r2SCAN+rVV10 run on Sr₉HO₈ [I4/mmm, No. 139] finished: formation enthalpy = -2.7 eV atom⁻¹
HSE run on AsP₇ [P1, No. 1] finished: formation enthalpy = 0.1 eV atom⁻¹
r²SCAN run on Sc₂SiS [R3̄m, No. 166] finished: formation enthalpy = -1.4 eV atom⁻¹
r²SCAN run on HfPtO₄ [P2/m, No. 10] finished: formation enthalpy = -2.1 eV atom⁻¹
r²SCAN run on MoTaN [P4/nmm, No. 129] finished: formation enthalpy = -0.9 eV atom⁻¹
r2SCAN+U+rVV10 run on Co₃Si₂O₅Cl₄ [P31m, No. 157] finished: formation enthalpy = -1.9 eV atom⁻¹
r²SCAN run on RhScSe [F4̄3m, No. 216] finished: formation enthalpy = -1.2 eV atom⁻¹
r²SCAN run on CoYN [P4₂/mmc, No. 131] finished: formation enthalpy = -1.0 eV atom⁻¹
GGA-PBEsol run on Mo₅Ta₆Hf [P4/mmm, No. 123] finished: formation enthalpy = -0.1 eV atom⁻¹
r2SCAN+U run on LiCo4AlO8 [F-43m] finished: formation enthalpy = -1.8 eV atom⁻¹
r²SCAN run on Cu₃Ge₂Sb [P6₃/mmc, No. 194] finished: formation enthalpy = 0.1 eV atom⁻¹
HSE run on Al₅Ga₃O₁₂ [R3, No. 146] finished: formation enthalpy = -2.7 eV atom⁻¹
vdW-DF-cx run on RhTe (rhodium monotelluride) [R3̄m, No. 166] finished: formation enthalpy = -0.1 eV atom⁻¹
r2SCAN+U run on Cd₃Ge₃Mo₂O₁₂ [Ia3̄d, No. 230] finished: formation enthalpy = -1.8 eV atom⁻¹
HSE run on Ag9Ir13S24 [P-31m] finished: formation enthalpy = -0.5 eV atom⁻¹
r²SCAN run on NiCoFeMnB₄ [Pm, No. 6] finished: formation enthalpy = -0.3 eV atom⁻¹